Simulation summary

formula & symmetry & case & theory & remark & isotropic hyperfine parameter a for ²⁷Al [MHz] & axial part b of the aluminum-27 hyperfine interaction (A∥ = A$_{iso}$ + 2b) [MHz] \\
\hline
corundum (Al$_{2}$O$_{3}$) & - & substitutional As impurity at the Al site (As$_\text{Al}$), charge +1, spin 1/2, about C3 symmetry, nucleus: Al with 6 O at 1.85 to 1.97 Å, 3.54 Å from the atom with the most spin, mean of 3 alike & HSE06 & this charge is never the stable one; the isotropic part lacks core polarization & 2.98 & 0.61 \\
AlN & - & substitutional Ge impurity at the N site (Ge$_\text{N}$), charge 0, spin 1/2, about C1 symmetry, nucleus: Al with 3 N at 1.85 to 1.89 Å and 1 Ge at 2.27 Å, 2.27 Å from the atom with the most spin & DD-PBE0 on HSE06 geometries & the isotropic part lacks core polarization & 74.9 & 14.1 \\
α-quartz SiO$_{2}$ & P3$_{2}$21, trigonal & substitutional Al impurity at the Si site complexed with a substitutional F impurity at the O site (Al$_\text{Si}$–F$_\text{O}$), charge +1, spin 1/2, about C1 symmetry, nucleus: Al with 3 O at 1.65 to 1.72 Å and 1 F at 1.81 Å, part of the defect, 1.72 Å from the atom with the most spin & DD-PBE0 on HSE06 geometries & HSE06, which gave the structure, may spread the hole too far; the isotropic part lacks core polarization & -48.7 & 1.35 \\
beta-Ga$_{2}$O$_{3}$ & - & substitutional Al impurity at the Ga site complexed with the O self-interstitial (Al$_\text{Ga}$–O$_\text{i}$), charge -1, spin 1/2, on the Ga site with 6 O at a mean 2.00 Å, about C1 symmetry, nucleus: Al with 6 O at 1.81 to 2.02 Å, part of the defect, 3.47 Å from the atom with the most spin & DD-PBE0 on HSE06 geometries & this charge is never the stable one; the isotropic part lacks core polarization & -2.64 & 0.95 \\